DFT results

Within r²SCAN+rVV10, monoclinic Nb1 S4 Ta1 (Pm) is found to have a formation energy relative to the convex hull of 0.0 meV/atom, a theoretical density of 5.64 g/cc, a ΔH_f (incl. SOC) of -1.220 eV/atom and a cohesive energy per atom with spin-orbit coupling (SOC) of 5.69 eV/atom.